DFT results

Calculations on the etch step *OH + *OH → *O + H2O(g) (H2O forming from OH and a neighbouring OH; once the site has reacted with 2 HCl) on bare amorphous HfO2 (1.19 nm² cell) with r2SCAN+rVV10 (remark: one patch of a glass that a learned potential made) yield an oxygen-hydrogen distance in the transition-state geometry, for the bond that forms of 1.05 angstrom, a r(O-H) at the TS, bond broken of 1.50 angstrom, an O-Hf distance at the transition state, a bond that the reaction breaks, shorter of two of 2.29 angstrom, an O-Hf interatomic distance at the saddle point, longer of two bonds the reaction breaks of 2.53 angstrom and a lower bound on the imaginary-mode wavenumber of the transition state of 325 cm⁻¹.

With r2SCAN+rVV10, we obtain for the reaction O-InMe2* + O → O-InMe(CH2)* + OH (hydrogen abstraction by a radical; following O-H* + InMe3 → O-InMe2* + CH4; the grafted In is bonded to one O and one OH of the surface) on α-cristobalite SiO₂(101) surface with 4.9 single silanol groups/nm² (A_cell = 1.63 nm²) a saddle-point distance R(O···H) of the bond formed in the reaction of 1.33 angstrom, a TS bond length of the scissile C-H bond of 1.22 angstrom and an imaginary wavenumber of the transition state (lower limit) of 319 cm⁻¹.

Calculations on the etch step *OH + *OH → *O + H2O(g) (H2O forming from OH and a neighbouring OH; once the site has reacted with 2 HCl) on clean MgO(100) surface (A_cell = 1.41 nm²) with r2SCAN+rVV10 (remark: the saddle covers only a later part of the step) yield a O-H distance at the transition state (a bond that the reaction forms) of 1.06 Å, a scissile O–H bond length in the transition structure of 1.50 angstrom, a O-Mg distance at the transition state (a bond that the reaction breaks, shortest of 5) of 2.06 Å, a O-Mg distance at the transition state (a bond that the reaction breaks, longest of 5) of 3.57 Å and a lower bound for the imaginary wavenumber at the transition state of 602 cm⁻¹.

With r2SCAN+rVV10, we obtain for the reaction Si(nBu)(OH)3 → C4H11O3Si* + H* (by O-H scission; Si(nBu)(OH)3 = butyltrihydroxysilane) on bare Cu(111) surface (in-plane cell area 0.88 nm²) (remark: crowded by its periodic images) a d_TS(O–H) of the bond cleaved in the reaction of 1.44 angstrom, a lower limit on the imaginary-mode wavenumber at the TS of 1175 cm⁻¹ and a zero-point vibrational energy (ZPVE) correction to the transition-state energy vs separated reactants of -0.21 eV.